Task: estimate the r²SCAN on r²SCAN+rVV10 geometries result for one H2 molecule in a-LaAlO₃ (remark: not checked against measurements; a learned potential made the glass; for the intact gas, which may also react with the glass; in some cells the gas reacts beyond the saddle, or a lower site may be missing, or a lower path may be missing, or a structure isn't fully relaxed).
Answer: energy barrier for diffusion along the easiest path through the glass (highest point minus lowest-energy site, median of 5 supercells) 1.24 eV

Task: estimate the B3LYP-D4/C-PCM with no outer waters result for the aqueous [Ba(C₂HO₄)(H₂O)₇]⁺ ion (tricapped trigonal prismatic, singlet, ligand bound by 2 carboxyl O, protonated at carboxyl O; ligand, in any protonation state: oxalate).
Answer: bond distance from barium to the nearest carboxyl oxygen of the ligand 2.778 Å, longest bonded Ba–O(carboxy) distance 2.881 Å, shortest Ba–O(aqua) bond length 2.816 Å and maximum Ba–O distance to coordinated water 2.903 Å

Task: estimate the r2SCAN meta-GGA result for a pair made of a H interstitial and an Y dopant on a La site in hexagonal La₂O₃ (charge -1, Cs symmetry, local vibrational mode: the 2nd highest of 4).
Answer: mode kinetic energy fraction on the defect H 0.94 and angle between the c axis and the displacement of the defect H atom 88 deg

Task: estimate the ωB97M-V//ωB97X-D3(BJ) result for gaseous Co(vtms)(CO)(NO) (name: carbonyl(nitrosyl)(vinyltrimethylsilane)cobalt) (remark: spin-contaminated).
Answer: Co 3d character of the excess-electron orbital in the relaxed anion 86 %, Co 4s character of the excess-electron orbital in the relaxed anion 6 % and r_rms (added-electron orbital, anion at its optimized geometry) 1.1 Å